Simulation summary

Compound & Symmetry & System & Method & Result \\
\hline
rock-salt nickel oxide & - & - & r²SCAN+U & phonon mean free path at 50% cumulative lattice thermal conductivity at 300 K (BTE, r2SCAN+U) 161.2 nm; r2SCAN+U four-phonon scattering fraction for heat-carrying modes at 300 K 9.32 % \\
Mg2HgZn2Se5 & C2 & temperature: 300 & r²SCAN+rVV10 & lattice thermal conductivity along the most conductive direction at 300 K (BTE, r2SCAN) 2.38 W/m-K; mean κ_lat at 300 K with no phonon–isotope scattering (r2SCAN phonon BTE) 2.31 W/m-K; 4-phonon to total scattering rate ratio for heat-carrying modes (phonon BTE, r2SCAN, 300 K) 21.0 %; Λ50 at 300 K (phonon BTE, r2SCAN) 91.5 nm; lattice thermal conductivity along the a axis at 300 K from the Boltzmann transport equation with r2SCAN 2.36 W/m-K; lattice thermal conductivity along the b axis at 300 K (BTE, r2SCAN) 2.20 W/m-K \\